With DFT (PBE), we obtain for the cubic lanthanum trihydride(110) surface (Fm-3m) (5.9 Å thin film) an E_vac − E_VBM of 2.7 eV.
Calculations on cubic YSc3Pt4Bi4 (P-43m) with r2SCAN meta-GGA yield a cell volume per atom of 23 Å³ per atom.
Calculations on the trigonal Ge5Sn(11-20) surface (P3m1) (8.2-Å-thick slab passivated with hydrogen) with DFT (PBEsol) yield an E_vac − E_CBM of 3.7 eV.
With DFT (PBE), we obtain for a neutral zinc self-interstitial in zinc(II) oxide (zinc-rich, 36 atoms/cell) (remark: doubtful: it includes the strain energy of another functional's geometry) a formation energy of 4.0 eV.